Calculated properties

Task: estimate the r2SCAN+rVV10 result for Rb2ZrOS2 (Cmcm, No. 63).
Answer: average volume per atom 27.6 A^3/atom

Task: estimate the r2SCAN+rVV10 result for CsInSBr2 (P21/c, No. 14).
Answer: heat of formation -1.28 eV atom⁻¹

Task: estimate the r2SCAN result for Sc2ON (P4/mmm, No. 123).
Answer: crystal density 4.48 g/cm3, decomposition energy (negative if stable) 24 meV atom⁻¹, atomization energy per atom 6.66 eV atom⁻¹ and DOS(E_F) 0.26 per eV per atom

Task: estimate the r2SCAN+rVV10 result for BaCuSi2P3 (P21/m, No. 11).
Answer: electron effective mass for density of states calculations 0.46 mₑ, m*_e along the lightest axis 0.23 mₑ, largest principal value of the conduction-band effective mass tensor 1.41 mₑ, CB to CB+1 separation ΔE at the CBM k-point 0.73 eV, hole density-of-states effective mass 0.83 mₑ and m_h* along the lightest direction 0.37 mₑ

Task: estimate the r2SCAN result for TiNbB4 (P6/mmm).
Answer: net magnetic moment μ 0.00 μ_B/atom

Q: What does r2SCAN+rVV10 give for MgAu2F12 (P-4m2, No. 115)?
A: The average volume per atom is 15.0 A^3/atom.

Q: What does Boltzmann equation in PET-MAD (on a structure that the potential relaxed and DFT didn't) give for BiAlTe (P-3m1, No. 164) (temperature: 300)?
A: The phonon mean free path at 50% cumulative lattice thermal conductivity at 300 K (BTE, machine-learning potential) is 44.8 nm.

Task: estimate the r2SCAN result for Sc2AsSe (R-3m, No. 166).
Answer: heat of formation -1.76 eV atom⁻¹

Q: What does r2SCAN give for LiCaAl (Pnma, No. 62)?
A: The average volume per atom is 22.9 A^3/atom.

Task: estimate the r2SCAN result for Al4CO4 (Cmc21, No. 36).
Answer: net magnetic moment μ 0.00 μ_B/atom

Task: estimate the r2SCAN+rVV10 result for AlBr3 (Imm2).
Answer: crystal density 3.57 g/cm3, decomposition energy (negative if stable) 45 meV atom⁻¹ and atomization energy per atom 3.25 eV atom⁻¹
In experiments on AlBr3 (P21/c), the density is 3.29 g/cm³ (single crystal) and the cohesive energy is 2.95 eV per atom (heats of formation).

Q: What does rev-vdW-DF2 give for HfI (P4/nmm, No. 129)?
A: The heat of formation is -0.17 eV atom⁻¹.

Task: estimate the BEEF-vdW against the same mixture result for SrPd2Ag3 (P6/mmm, No. 191) (compare: mixture).
Answer: formation energy from competing phases (BEEF-vdW) -8 meV atom⁻¹

Q: What does the learned potential PET-MAD, at its own relaxed structure and not DFT's give for TeIBr (I-4, No. 82)?
A: The volume after relaxation with a machine learning potential is 44.49 A^3/atom, the MLIP formation energy (MLIP-relaxed structures) is -0.194 eV atom⁻¹ and the MLIP energy above competing phases (MLIP-relaxed structures) is 50 meV atom⁻¹.

Task: estimate the r2SCAN, of the electrons alone, at long wavelengths result for B2O3 (P32, No. 145).
Answer: birefringence Δn 0.087 and refractive index (RI) 1.488
Experimentally, B2O3 (amorphous) has a refractive index of 1.485 (at 589 nm). Experimentally, B2O3 (hexagonal, P3121) has a size of the birefringence of 0.033.

Task: estimate the HSE06 result for AgRhS2 (P-31m, No. 162).
Answer: calculated smallest valence-to-conduction band separation at the same k-point 1.79 eV

Q: What does DD-r2SCANH with spin-orbit coupling give for LuInGa2O6 (P31m, No. 157)?
A: The DD-r²SCANH E_g(min. direct) − E_g(fundamental) is 0.00 eV.

Q: What does r2SCAN+rVV10 give for SiOSe (Cmc21, No. 36)?
A: The net magnetic moment μ is 0.00 μ_B/atom.

Task: estimate the r2SCAN result for ZnGa3TiN5 (C2221).
Answer: electronic contribution to the dielectric constant from r2SCAN 6.21

Q: What does r2SCAN+rVV10 give for YSeS (P4/nmm, No. 129)?
A: The average volume per atom is 21.1 A^3/atom.

Q: What does PBEsol give for Ta4NiGe (I422, No. 97)?
A: The lowest principal resistivity ρ_min at 300 K (phonon scattering only) is 64.87 μΩ·cm, the resistivity anisotropy ρ_max/ρ_min is 1.66 and the resistivity of a square wire of width 8 nm at 300 K is 83.0 μΩ·cm.

Q: What does r2SCAN, of the electrons alone, at long wavelengths give for BaThF6 (Pm-3, No. 200)?
A: The refractive index (RI) is 1.750 and the birefringence Δn is 0.000.

Task: estimate the r2SCAN with spin-orbit coupling result for Cu2HgI4 (P-4m2, No. 115).
Answer: overall proportion of CBM spin polarization along one axis from r2SCAN 50 % and valence-band-edge valley splitting calculated with r²SCAN 0.000 meV

Q: What does r2SCAN give for RaBaSn2O6 (Fm-3m)?
A: The heat of formation is -2.41 eV atom⁻¹.